According to GGA-PBEsol, tetragonal Zr-Ag-Cu compound Zr₂AgCu (space group #99) has an electronic density of states near the Fermi level (within about 0.2 eV) of 0.573 states/eV per atom, an average Fermi velocity of 4.880 10⁵ m/s, a VRH shear modulus G of 52.01 GPa, a Young's modulus E in the Hill approximation of 137.0 GPa, a second-order elastic constant C11 of 169.9 GPa and a second-order elastic constant C12 of 93.67 GPa.
According to MACE-MPA-0 (machine-learned potential), Ti3WAu2 (space group P4/mmm) (remark: without LO-TO splitting) has a highest Γ-point phonon frequency of 268 1/cm.
According to HSE06 hybrid DFT, rhombohedral magnesium cadmium selenide MgCdSe₂ (space group #160) (ε_[0001] = -3.6%, uniaxial) has a V/N of 27.2 Å3/atom.
At the HSE06 hybrid DFT level, tetragonal platinum rhodium boride PtRhB₂ (space group #119) (pressurized to 1.5 GPa) shows a V/N of 13.2 Å3/atom.
According to r²SCAN+rVV10, AgMnInTe3 (space group P1) has a magnetic moment per atom of 0.00 μB/atom.
At the OFR2 level, Mg3Se2Te (space group Imm2) shows an E_form of -1.17 eV per atom.
At the r2SCAN meta-GGA level, NiSn2 (space group Fm-3m) (remark: without LO-TO splitting) shows a highest Γ-point phonon frequency of 166 1/cm.
At the GGA-PBEsol level, cubic zinc lead oxide Zn₂PbO₄ (space group #227) shows a compression modulus of 151 GPa.
At the rev-vdW-DF2 level, trigonal zirconium nitride Zr₂N (space group #162) (at the lattice parameters of Zr₂O) shows a computed E_gap of 0.00 eV.
According to M05-2X, monoclinic Tl₂HSeBr (space group #11) (-1.2% (001) biaxial strain) has a computed direct gap Eg,dir of 4.534 eV.
According to LAK, hexagonal titanium copper germanide TiCuGe (space group #189) has an electronic density of states near the Fermi level (within about 0.2 eV) of 0.773 states/eV per atom.
According to DFT-LDA, rhombohedral Al₂C₃N₆ (space group #167) has a V/N of 10.3 Å3/atom.